Calculated properties

According to r2SCAN + SOC, LiTlO2 (#141) has a valence-band spin splitting Δv of 0.00 meV, a valence-band spin-splitting constant of 0.00 eV Å, a conduction band spin-splitting energy of 0.00 meV and a spin-splitting coefficient α for conduction electrons of 0.00 eV Å.